Compound; Case; Theory; Remark; Molecular ΔE_ads (negative for binding) [eV]
α-cristobalite SiO2(101) with 4.9 single silanols per nm²; "tricarbonyl(trimethylenemethane)ruthenium adsorbed on a full inhibitor layer of (dimethylamino)trimethylsilane (bound by SiMe3(NMe2) + H* → SiC3H9* + C2H7N; 2.5 per nm²), less one molecule per cell,, 1.63 nm² cell"; r²SCAN+rVV10; not checked against measurements; -0.76
bare Cu(111); "(benzene)(1,3-cyclohexadiene)ruthenium adsorbed on a full inhibitor layer of aniline (bound by aniline → C6H6N* + ½ H2; 5.4 per nm²), less one molecule per cell,, 1.48 nm² cell"; r²SCAN+rVV10; not checked against measurements; -0.69
amorphous HfO2 with 6.7 OH per nm²; "(cyclopentadienyl)tris(dimethylamido)zirconium adsorbed on a full inhibitor layer of aniline (bound by aniline + OH* → C6H6N* + H2O; 4.2 per nm²), 1.19 nm² cell"; rev-vdW-DF2//r²SCAN+rVV10; "not checked against measurements; one patch of a glass that a learned potential made"; -0.65
bare W(110) slab; "MoCl5 adsorbed on a full inhibitor layer of acetone (bound by acetone → C3H5O* + ½ H2; 4.7 per nm²), supercell area of 1.48 nm²"; optB88-vdW//r²SCAN+rVV10; "not checked against measurements; the adsorbed precursor is ionized, so this holds only at about one per cell"; -1.77
bare Co(0001) slab; "MoCl5 adsorbed on a full inhibitor layer of ethanol (bound by EtOH → C2H5O* + ½ H2; 5.4 per nm²), less one molecule per cell,, supercell area of 1.47 nm²"; r²SCAN+rVV10; "not checked against measurements; the reference layer relaxed to a lower form"; -3.85
H-terminated Si0.5Ge0.5(100)-(2×1) (one H per dimer atom); GeCl4 adsorbed, supercell area of 1.22 nm²; ωB97M-V//r²SCAN+rVV10; "not checked against measurements; one random arrangement of the alloy"; -0.46
bare β-Mo2N(001); HfCl4 adsorbed, supercell area of 1.44 nm²; optB88-vdW//r²SCAN+rVV10; "not checked against measurements; its electronic state is in doubt; r2SCAN+rVV10's magnetism here may be an artefact; the slab has a lower form"; -3.52
bare Ru(0001); "bis(ethylcyclopentadienyl)ruthenium adsorbed on a full inhibitor layer of chlorotrimethylsilane (bound by SiMe3Cl → SiC3H8Cl* + ½ H2; 2.5 per nm²), less one molecule per cell,, 1.57 nm² cell"; optB88-vdW//r²SCAN+rVV10; "not checked against measurements; a better pose may have been missed; includes a rearrangement of the surface; the inhibitors move aside, over an unknown barrier"; -0.65
hydroxylated rutile SnO2(110) surface, terminal OH density 4.7 nm⁻² and bridging OH density 4.7 nm⁻²; "MoCl5 adsorbed on a full inhibitor layer of (dimethylamino)trimethylsilane (bound by SiMe3(NMe2) + H* → SiC3H9* + C2H7N; 2.3 per nm²), less one molecule per cell,, supercell area of 1.29 nm²"; HSE06-D3(BJ)//r²SCAN+rVV10; "not checked against measurements; sensitive to the slab's thickness"; -1.59
hydroxylated wurtzite ZnO(0001) (5.6 bridging OH/nm²); "tetrakis(dimethylamido)hafnium adsorbed on a full inhibitor layer of butanethiol (bound by BuSH + OH* → C4H9S* + H2O; 5.5 per nm²), less one molecule per cell,, supercell area of 1.44 nm²"; rev-vdW-DF2//r²SCAN+rVV10; "not checked against measurements; the polar slab has an unscreened field"; -0.47
clean (100) surface of TiN; "(ethylcyclopentadienyl)(pyrrolyl)ruthenium adsorbed on a full inhibitor layer of bis(dimethylamino)dimethylsilane (bound by SiMe2(NMe2)2 → SiC4H12N* + C2H6N*; 1.1 per nm²), less one molecule per cell,, supercell area of 1.78 nm²"; rev-vdW-DF2//r²SCAN+rVV10; not checked against measurements; -2.34
bare Mo(110) slab; "Mo(CO)6 adsorbed on a full inhibitor layer of butyltrihydroxysilane (bound by Si(nBu)(OH)3 → SiC4H11O3* + ½ H2; 5.2 per nm²), less one molecule per cell,, supercell area of 1.54 nm²"; optB88-vdW//r²SCAN+rVV10; "not checked against measurements; the reference layer relaxed to a lower form"; -0.65
bare cubic TaN(100), distorted; "MoO2Cl2 adsorbed on a full inhibitor layer of pyridine (bound by pyridine → C5H4N* + ½ H2; 5.2 per nm²), less one molecule per cell,, supercell area of 1.54 nm²"; optB88-vdW//r²SCAN+rVV10; "not checked against measurements; its electronic state is in doubt; the ideal slab's distortion is peculiar to this cell"; -3.31
Si(100)-(2×1), with one Cl on each dimer atom; (cyclopentadienyl)tris(dimethylamido)hafnium adsorbed, 1.18 nm² cell; optB88-vdW//r²SCAN+rVV10; "not checked against measurements; an electron probably moves on adsorption"; -0.82
amorphous Al2O3 with 7.2 OH per nm²; "bis(acetylacetonato)dioxomolybdenum adsorbed on a full inhibitor layer of acetic acid (bound by AcOH + OH* → C2H3O2* + H2O; 5.4 per nm²), less one molecule per cell,, 1.11 nm² cell"; HSE06-D3(BJ)//r²SCAN+rVV10; "not checked against measurements; one patch of a glass that a learned potential made; the reference layer relaxed to a lower form; the slab has a lower form"; -1.21
a-Si3N4 with 4.3 NH2/nm² and 4.3 NH/nm²; "bis(ethylcyclopentadienyl)ruthenium adsorbed on a full inhibitor layer of (3-aminopropyl)triethoxysilane (bound by APTES → SiC9H22NO3* + H*; 1.7 per nm²), supercell area of 1.16 nm²"; optB88-vdW//r²SCAN+rVV10; "not checked against measurements; one patch of a glass that a learned potential made; the reference layer relaxed to a lower form; the slab has a lower form"; -1.18
wurtzite-type CoO(0001) surface with a bridging OH coverage of 5.7 nm⁻² (model of the native oxide of Co); "MoO2Cl2 adsorbed on a full inhibitor layer of 3-hexyne (bound by hexyne + H* → C6H11*; 2.8 per nm²), supercell area of 1.40 nm²"; r²SCAN+rVV10; not checked against measurements; -0.49
(0001) facet of hexagonal La2O3 bearing 10.0 hydroxyl (OH) groups per square nanometer; "tetrakis(dimethylamido)hafnium adsorbed on a full inhibitor layer of aniline (bound by aniline + OH* → C6H6N* + H2O; 3.3 per nm²), less one molecule per cell,, supercell area of 1.20 nm²"; rev-vdW-DF2//r²SCAN+rVV10; "not checked against measurements; the slab has a lower form; the surface has many forms, and lower ones may exist"; -0.79